First-principles data

CrP4 (chromium tetraphosphide) [#15], (001) slab, outermost layer 2 P, subsurface Cr, from the bulk band edges | r²SCAN | CBM depth below vacuum: 4.73 eV
α-yttrium sulfide fluoride(001) surface [#129], outermost layer S, subsurface Y, from the bulk band edges | HSE06 | CBM depth below vacuum: 4.97 eV
SnCdAg2Te4(110) surface [#121], outermost layer Ag2Te2, subsurface CdSnTe2, from the bulk band edges | HSE06 | CBM depth below vacuum: 5.21 eV
Ba(ClO4)2·3H2O(11-22) surface [#176], outermost layer O, subsurface half a layer of H and 2 O, from the bulk band edges | r²SCAN | CBM depth below vacuum: 1.74 eV
Ca2Al2SiO7 (dicalcium aluminosilicate) [#4], (10-1) slab, outermost layer O, subsurface AlO, from the bulk band edges | r²SCAN | CBM depth below vacuum: 1.85 eV
Mg2SnGeN4 [Pmn21], (110) surface, ending in SnN over Mg, from the bulk band edges | r²SCAN | CBM depth below vacuum: 3.01 eV
TiBiSbO6(10-12) surface [#163], outermost layer 2 O, subsurface 2 O and TiSb, from the bulk band edges | HSE06 | CBM depth below vacuum: 4.18 eV
In3CuP2S2(114) surface [#115], outermost layer In3CuP2S2, subsurface In3CuP2S2, from the bulk band edges | HSE06 | CBM depth below vacuum: 4.44 eV
spinel tin(IV) nitride(111) surface, outermost layer half a layer of Sn, subsurface Sn and 3 N, from the bulk band edges | r²SCAN | CBM depth below vacuum: 4.73 eV
scheelite-type lanthanum orthoarsenate(112) surface, outermost layer O, subsurface O, O and O, from the bulk band edges | HSE06 | CBM depth below vacuum: 2.00 eV
Mg2SrP2(10-11) surface [#164], outermost layer Mg, subsurface P, from the bulk band edges | HSE06 | CBM depth below vacuum: 2.00 eV
CuLuO2(01-12) surface [#166], outermost layer O, subsurface LuCu, from the bulk band edges | r²SCAN | CBM depth below vacuum: 2.12 eV
LaB2O4Cl(001) surface [#2], outermost layer Cl, subsurface La, from the bulk band edges | HSE06 | CBM depth below vacuum: 2.26 eV
Ba7CaIr2O12 [R32], (01-12) surface, ending in BaCa (out of Ba3Ca) over O and O, from the bulk band edges | r²SCAN (remark: The ionisation energy lies outside the usual range, so it may be wrong) | CBM depth below vacuum: 2.18 eV
Cu2SrO4(110) surface [#88], outermost layer half a layer of Sr, subsurface O, from the bulk band edges | HSE06 | CBM depth below vacuum: 4.16 eV
SrCaSn2O6 [Pmn21], (010) surface, ending in 2 O over SrO, from the bulk band edges | HSE06 | CBM depth below vacuum: 3.61 eV
VGaMgO4(110) surface [#74], outermost layer half a layer of Ga, subsurface MgVO4, from the bulk band edges | r2SCAN+U | CBM depth below vacuum: 3.74 eV
C7H7LaN2O8 [P-1], (01-1) surface, ending in O over H (out of HN), CH, O (out of HO), half a plane of C, CO, H (out of HO), N (out of HN), N and C, from the bulk band edges | r2SCAN+rVV10 | CBM depth below vacuum: 4.58 eV
Nd3Si2S8Br(001) surface [#15], outermost layer Si, subsurface S, from the bulk band edges | HSE06 (remark: 4f levels left out) | CBM depth below vacuum: 3.11 eV
Ag5BiO4 [P21/c], (10-1) surface, ending in half a plane of Ag over O, O, Ag2Bi, Ag2O4, Ag2Bi, O, O, 4 Ag and O, from the bulk band edges | r²SCAN | CBM depth below vacuum: 3.38 eV
SeS [P1], (001) surface, ending in half a plane of Se over S, S, Se and S, from the bulk band edges | r2SCAN+rVV10 | CBM depth below vacuum: 3.72 eV
chalcopyrite copper aluminum telluride(101) surface, outermost layer Te, subsurface Al, from the bulk band edges | r2SCAN+rVV10 | CBM depth below vacuum: 3.30 eV
ordered ZnSnSb1.5P0.5(100) surface [#5], outermost layer half a layer of Sb, subsurface ZnSn, from the bulk band edges | r2SCAN+rVV10 | CBM depth below vacuum: 4.38 eV
BaCaSn [Pnma], (001) surface, ending in Ba over Sn, from the bulk band edges | HSE06 | CBM depth below vacuum: 1.87 eV